formula, symmetry, system, functional, remark, electron effective mass m* [m0]
LaY2LuO6, Pm, -, r2SCAN meta-GGA, -, 1.18
ZrWO5, No. 107, -, DFT (PBE), doubtful, 0.44
Ga3Al3P2As4, No. 156, [1-100]–[0001] shear strain: +3.38%, optB88-vdW, -, 0.10
Al2PAs, No. 160, -, revPBE+D3(BJ), -, 0.31